crystal, space group, system, method, remark, result
YSi, Cmcm, 0.2 at.% excess Y, PBEsol + transition-state theory with r2SCAN vibrations, the same calculation in r2SCAN missed its lab check on diffusion in compounds; a lower path may exist, "activation energy for net-transport (not tracer) diffusion of Si along the a axis at 300 °C 3.64 eV; log10 D_Si (cm²/s) at 100 °C, ∥ a, net transport, not tracer -51.1; log10 D_Si (cm²/s) at 300 °C, ∥ a, net transport, not tracer -34.0; log10 D_Si (cm²/s) at 400 °C, ∥ a, net transport, not tracer -29.2"
zirconium monosilicide, "Cmcm, No. 63", "off-stoichiometric, +0.2 at.% Si", r2SCAN + transition-state theory with r2SCAN vibrations, this method missed its lab check on diffusion in compounds; a lower path may exist, "E_a of the net-transport (non-tracer) diffusivity of Si along b at 300 °C 3.66 eV; log₁₀(D_b / cm² s⁻¹) for net Si transport at 100 °C (non-tracer) -54.7; log₁₀(D_b / cm² s⁻¹) for net Si transport at 300 °C (non-tracer) -37.4; log₁₀(D_b / cm² s⁻¹) for net Si transport at 400 °C (non-tracer) -32.7; D_0,b(Si), net-transport diffusion coefficient, not tracer 6e-06 cm²/s; activation volume ΔV* of the net-transport diffusion coefficient of Si along b (not the tracer coefficient) 1.28 atomic volumes"